Simulation summary

| Crystal | Space group | Case | Theory | Remark | Result |
|---|---|---|---|---|---|
| ordered RhSbSe0.25S0.75 | #146 | +3% biaxial strain in (0001), no Poisson relaxation | SCAN+rVV10 | doubtful | conduction-band effective mass 0.40 m0 |
| C5H10CdN4O4S2 | #19 | under 4 GPa pressure | HSE06+D3(BJ) | - | V/N 9.5 Å³/atom |
| CuLiNaF6 | #162 | - | PBEsol | - | V/N 12.2 Å³/atom |
| NbCr2Te6 | #162 | - | PBEsol | not the ground state | ρ_calc 7.091 g/cc; mean nearest-neighbour distance 2.685 angstrom; lattice constant a 6.363 angstrom; lattice parameter c 6.427 angstrom; average of the 6 shortest interatomic distances from the Nb site 2.765 angstrom |
| In2CoSr2O6 | #12 | - | OFR2 | - | density of states N(E) averaged over approximately E_F ± 0.4 eV 0.213 states/eV per atom; near-E_F spin polarization -71.49 %; maximum spin magnetic moment on a single atom 2.566 μB |
| ZnFeO2 | Pmmm | - | PBEsol | - | ρ_calc 6.576 g/cc; mean nearest-neighbour distance 2.132 angstrom; lattice constant a 2.914 angstrom; unit-cell edge length b 3.114 angstrom; lattice parameter c 4.264 angstrom; average of the 6 shortest interatomic distances from the Fe site 2.132 angstrom |
| Heusler TiRu2Al | Fm-3m | - | r2SCAN | - | density of states N(E) averaged over approximately E_F ± 0.2 eV 0.884 states/eV per atom; average electron speed at the Fermi level 3.450 10⁵ m/s; G_VRH 100.9 GPa; polycrystalline Young's modulus (Hill) 263.5 GPa; single-crystal elastic constant C11 364.4 GPa; single-crystal elastic constant C12 156.8 GPa |
| Ba2TiSnO6 | Fm-3m | - | B3LYP | - | calculated lowest direct band-gap energy E_dir 4.975 eV |
| ordered Cd0.8Hg0.2S0.2Te0.8 | #8 | - | PBEsol | doubtful: the gap is so narrow that the bands may be inverted | orientationally averaged effective hole mass (harmonic average) 0.073 m0 |
| VMo3S7Te | P3m1 | on the lattice of TaMo3S7Te | r2SCAN+D3(BJ) | - | mean nearest-neighbour distance 2.429 angstrom; average of the 6 shortest interatomic distances from the V site 2.377 angstrom |
| ReMo3S6Te2 | #8 | - | LDA | doubtful: it includes the strain energy of another functional's geometry | formation energy -0.86 eV atom⁻¹ |
| GdH3 | #194 | +2% biaxial strain in (0001), no Poisson relaxation | mBEEF | - | magnetization M 1.75 μB/atom |
| W3Ta | #71 | - | PET-OMAD-S (machine-learned potential) | without LO-TO splitting | highest optical phonon frequency at Γ 210 cm^-1 |
| Si2CN4 | #41 | (010)-plane biaxial strain: -3% | GFN1-xTB (tight binding) | - | orientationally averaged effective hole mass (harmonic average) 2.663 m0; strain energy 14.12 meV/atom; average in-plane stress (σ_xx + σ_yy)/2 (tensile > 0) -5.261 GPa |
| Ni2Lu2O7 | #227 | - | PET-OMAD-S (machine-learned potential) | - | G_VRH 102.6 GPa; polycrystalline Young's modulus (Hill) 272.2 GPa; single-crystal elastic constant C11 403.6 GPa; single-crystal elastic constant C12 191.4 GPa; single-crystal elastic constant C44 100.3 GPa; ν_VRH 0.327 |
| Mg2CuInSe4 | P1 | Cm order with 54% unlike pairs | PBEsol | - | V/N 25.1 Å³/atom |